First-principles data

transition-state theory on r²SCAN+rVV10 with PBEsol's prefactor gives an adsorbed Al monomer on compressively strained Rh(111) (3%, biaxial) (remark: not checked against measurements; the slab's magnetism may be an artefact; only a scale, as the barrier is under 3 kT) a per-path rate constant for hopping in the lowest-barrier direction at 400 °C of 2e+11 s⁻¹.
RPBE on r²SCAN geometries predicts that Pd substituting for N (PdN) in ZrN (space group Fm3̄m, #225) (remark: not checked against measurements) has a Pd impurity formation energy, referenced to bulk Pd and N₂ of 5.26 eV.
DFT-r2SCAN predicts that the Ga primary knock-on atom (PKA) in GaSb (space group F4̄3m, #216) (primary knock-on atom with 4 bonds to Sb, initial kinetic energy 6.91 eV, directed along [0.34 0.92 -1], 49° from head-on with a bonded neighbor, aimed 1.1 Å wide of the Ga atom 4.2 Å ahead, one 144-atom simulation at 0 K) (remark: not checked against measurements) has a total formation energy of the relaxed residual defects of 4.08 eV.
BEEF-vdW on rev-vdW-DF2 geometries predicts that an ordered monolayer of C6H6O (R-OH → RO* + H*, R = phenyl, H* on a surface anion) on unmodified ZrO₂(1̄11) in the monoclinic phase (4.51 molecules/nm², 2 per cell) (remark: this kind of calculation missed its lab check; such changes were mostly too negative) has a change in work function after coating, taken as the vacuum-level step with band bending neglected of -0.39 eV.